DFT results

* Hf5S2Se6Te2 (space group P3m1): LDA mean density of states in a window of roughly ±0.4 eV centred on E_F 0.212 states/eV per atom
* La2Pt (space group Pnma): SG4 (remark: doubtful: it includes the strain energy of another functional's geometry) ΔH_f -0.7 eV atom⁻¹
* Ge4Si5C3 (space group P3m1), +1.6% biaxial strain in the (0001) plane, other dimensions held: r2SCAN mean density of states in a window of roughly ±0.4 eV centred on E_F 0.090 states/eV per atom, strain energy per atom 6.059 meV atom⁻¹, mean biaxial stress (tension positive) 3.754 GPa
* Hf4C3N (space group Cmmm): PBEsol bulk modulus 265 GPa
* Ti4Co3IrSb4 (space group P-43m): mBJ median optical transition energy E_med 2.929 eV
* Rh3Mn2Cd (space group P4/mmm): PBEsol ΔH_f -0.1 eV atom⁻¹
* HfSi2 (space group P6222), lattice parameters set to TiSi2 values: r2SCAN+SOC mean density of states in a window of roughly ±0.2 eV centred on E_F 0.294 states/eV per atom
* Cu5MgBaP2 (space group P4/mmm), lattice parameters set to BaMgNi5P2 values: PBEsol average nearest-neighbor distance 2.434 Å, average Cu-site bond length (first coordination sphere) 2.508 Å
* Ta3B2 (space group P4/mbm), under biaxial strain of -4.5% in the (110) plane: HSE06 mean density of states in a window of roughly ±0.2 eV centred on E_F 0.200 states/eV per atom
* WIr2Co (space group Ama2): PBEsol+DMFT calculated VBM–CBM gap 0.0 eV
* Al3GaBSb5 (space group R3m): PET-MAD-S 1.6 (machine-learned potential) (remark: without LO-TO splitting) ω_max(Γ) 525 1/cm
* RbCrS2O8 (space group P-3), +3.6% shear strain between [0001] and [1-100]: PBEsol (remark: doubtful) electron band mass 5.77 m_0
* C3S8 (space group P-1), external pressure of 1.5 GPa: PET-OMat-S+D3(BJ) (machine-learned potential) lowest zone-center optical phonon frequency (negative if imaginary) 43.36 1/cm
* NiV3O8 (space group Cm): HSE06 cell volume per atom 11 Å3/atom
* Ni2Cr (space group Fmmm): MS1 net magnetization 0.1 Bohr magnetons per atom
* Hf3Zr3GeSi2 (space group P-62m): optB86b-vdW mean density of states in a window of roughly ±0.2 eV centred on E_F 0.595 states/eV per atom
* Pt2Si (space group P63/mmc): r2SCAN ΔH_f -0.4 eV atom⁻¹ [lab value: Pt2Si (I4/mmm): formation enthalpy = -213 kJ/mol (298 K)]
* FePd3 (space group P4/mmm): PET-OMat-S (machine-learned potential) cell volume per atom 15 Å3/atom
* HgCd5SSe5 (space group P3m1): Stillinger-Weber (force field) cell volume per atom 27 Å3/atom
* BaSrMnSbO6 (space group F-43m): mBEEF ΔH_f -2.5 eV atom⁻¹
* Mg7SnS6Se2 (space group P3m1): HLE16 hole effective mass (harmonic mean over directions) 5.785 m_0
* C10H14FeN4O12 (space group P-1): B1WC net magnetization 0.1 Bohr magnetons per atom
* Tl3AgAu2Ca3 (space group P-62m), under biaxial strain of +3% in the (0001) plane: r2SCAN cell volume per atom 25 Å3/atom
* Co2BeSi (space group P4/mmm): HSE06 mean density of states in a window of roughly ±0.2 eV centred on E_F 0.221 states/eV per atom, average v_F 2.881 10⁵ m/s, shear modulus (VRH average) 155.1 GPa, E_Hill 385.0 GPa, elastic tensor component C11 429.1 GPa, elastic tensor component C12 182.3 GPa